[r²SCAN] Ag7 Al2 Ca3 (space group R-3m, no. 166): volume-normalised absorption cross-section of a small spherical particle in water over 400–700 nm = 36 μm²/μm³, volume-normalised absorption cross-section of a small spherical particle in water over 700–1350 nm = 3.2 μm²/μm³
[r²SCAN] Heusler Pd₂ZrAl (space group Fm-3m, no. 225): reflectance (λ = 450 nm) = 35 %, reflectance (λ = 550 nm) = 41 %, reflectance (λ = 633 nm) = 38 %, reflectance (λ = 650 nm) = 39 %